First-principles data

We ran r²SCAN+rVV10 on K2ScP2S7 (P-1, No. 2) and found that its mean Bader charge (K) is 0.85 e, its mean Bader charge (Sc) is 1.88 e, its mean Bader charge (P) is 1.53 e and its mean Bader charge (S) is -0.95 e.